First-principles data

We ran a mean-field microkinetic model on r²SCAN+rVV10//rev-vdW-DF2 (worse than guessing on published processes) on AB-type thermal ALD of CoSi (A = CoCp(CO)2, B = Si2H6) on mixed Co/Si-terminated CoSi(100) (doses: 10 Pa for 2 s then 100 Pa for 10 s, with 5 s purges) (remark: this model missed its lab check; growth from the precursor alone may be false; the model has no sink for the precursor's carbon, so any that stays limits growth; the slab's lower magnetic state isn't used; no growth of CoSi, with solid SiC favoured; that may be false, as this functional puts deposition too far uphill) and found that its net Co growth per cycle (100 °C) is 0.00 atoms/nm², its net Si growth per cycle (100 °C) is 0.00 atoms/nm², its net Co growth per cycle (200 °C) is 0.00 atoms/nm², its net Si growth per cycle (200 °C) is 0.00 atoms/nm², its net Co growth per cycle (300 °C) is 0.00 atoms/nm² and its net Si growth per cycle (300 °C) is 0.00 atoms/nm².

We ran a mean-field microkinetic model on optB88-vdW//rev-vdW-DF2 (worse than guessing on published processes) on thermally activated (plasma-free) ALD of CoSi2 on CoSi2(111) with Si termination, half-cycles in the order CoCl2, Si3H8 (doses: 10 Pa for 2 s then 100 Pa for 10 s, with 5 s purges) (remark: this model missed its lab check; growth from the precursor alone may be false; some by-products' volatility is assumed; saturation is unsure, as dense layers rebuild the surface; self-limited growth; the amount may depend on the film's assumed reach) and found that its net Co growth per cycle (200 °C) is 18 atoms/nm² and its net Si growth per cycle (200 °C) is 36 atoms/nm².